DFT results

We ran r²SCAN on Zr4Mn3Fe2Ni2Ru (Amm2) and found that its net magnetic moment μ is 1.06 μ_B/atom. When Sr14Ni7O27 (P321) is calculated with r²SCAN (remark: the magnetic order is undecided), the net magnetic moment μ is 0.04 μ_B/atom. We ran r2SCAN+rVV10 on CsTi2ZnSb5 (Cmmm) and found that its net magnetic moment μ is 0.00 μ_B/atom. When K6Fe6SnSi17O48 (P1) is calculated with r2SCAN+U, the net magnetic moment μ is 0.00 μ_B/atom. When Mo4Zn3Al8Si (P4/mmm) is calculated with r²SCAN, the net magnetic moment μ is 0.00 μ_B/atom. We ran r²SCAN on PbGe7O16 (P1) and found that its net magnetic moment μ is 0.00 μ_B/atom. We ran r²SCAN on BiAlF6 (R-3) and found that its net magnetic moment μ is 0.00 μ_B/atom. We ran r²SCAN on RuGe (Pm-3m) and found that its net magnetic moment μ is 0.00 μ_B/atom. We ran r²SCAN on MgZr3C2N2 (I4/mmm) and found that its net magnetic moment μ is 0.00 μ_B/atom. We ran r²SCAN on Ta7MoN8 (P-6) and found that its net magnetic moment μ is 0.00 μ_B/atom. We ran r2SCAN+rVV10 on ZnGaIO6 (P312) and found that its net magnetic moment μ is 0.00 μ_B/atom. When Rb2NaCa4CuI12 (C2/m) is calculated with r2SCAN+rVV10, the net magnetic moment μ is 0.00 μ_B/atom.